Calculated properties

According to r2SCAN+rVV10, C7H12ClCuN5O6 (space group P-1, No. 2) has a hole effective mass at 9° from [1−1−1] of 22 m₀.
At the DFT (r2SCAN) level, CaGdAlO4 (space group I4mm) shows a basal-plane hole effective mass of 0.87 m₀.
At the DFT (r2SCAN) level, CaZrAs2O8 (space group I-4m2, No. 119) shows a basal-plane hole effective mass of 2.8 m₀ and a mh* along c of 6.2 m₀.
At the r2SCAN+rVV10 level, C12H10BrNO (space group P-1) shows a hole effective mass at 8 degrees from the crystallographic c direction of 13 m₀ and a hole effective mass mh* at 14° from [010] of 34 m₀.
At the DFT (r2SCAN) level, YAg(SO4)2 (space group R-3) shows a basal-plane hole effective mass of 8.4 m₀ and a mh* along c of 18 m₀.
At the DFT (r2SCAN) level, TaSnScO6 (space group P42nm, No. 102) shows a basal-plane hole effective mass of 1.8 m₀ and a mh* along c of 2.1 m₀.
According to DFT (r2SCAN), NaNpO5C (space group Pmn21, No. 31) has a hole eff. mass (b direction) of 7.6 m₀ and a hole effective mass along a of 13 m₀.
According to DFT (r2SCAN), AuSrF6 (space group P-1, No. 2) has a hole effective mass at 4° from [111] of 5.0 m₀ and a hole effective mass at 7° from [11−1] of 28 m₀.
At the DFT (r2SCAN) level, sodium aluminum molybdate (space group C2/c, No. 15) shows a hole eff. mass (b direction) of 4.6 m₀, a mh at 12° to the (100) plane normal of 6.5 m₀ and a hole effective mass at 12 degrees from the crystallographic c direction of 9.2 m₀.
According to r2SCAN+U, calcium manganese germanium garnet (space group I41/a, No. 88) has a basal-plane hole effective mass of 21 m₀ and a mh* along c of 37 m₀.
According to r2SCAN+rVV10, GdTlSe2 (space group R-3m, No. 166) has a basal-plane hole effective mass of 0.49 m₀ and a mh* along c of 0.19 m₀.
At the r2SCAN+U level, ZrCrCa2O6 (space group P21/c, No. 14) shows a hole eff. mass (b direction) of 3.5 m₀, a mh at 2° to [100] of 4.1 m₀ and a hole effective mass mh* at 2° from the (001) normal of 25 m₀.